Computed values

amorphous SiO2 with 4.1 F per nm², ligand transfer F* + BBr3 → Br* + BFBr2, which hands Br to a top Si atom (originally bonded to 3 O and 1 F), 1.45 nm² cell
functional: transition-state theory on ωB97M-V//r²SCAN+rVV10 with a CCSD(T) cluster correction
remark: r2SCAN+rVV10 missed its lab check on barriers; one patch of a glass that a learned potential made; the surface is metastable, as it has a lower form
log10 of the reaction rate per free site (s⁻¹) from the gas at 1 Torr and 150 °C: -14.8
log10 of the reaction rate per free site (s⁻¹) from the gas at 1 Torr and 250 °C: -11.9
log10 of the reaction rate per free site (s⁻¹) from the gas at 1 Torr and 350 °C: -9.9
log10(k/s⁻¹) from the adsorbed state at 150 °C: -8.9
log10(k/s⁻¹) from the adsorbed state at 250 °C: -4.9
log10(k/s⁻¹) from the adsorbed state at 350 °C: -2.2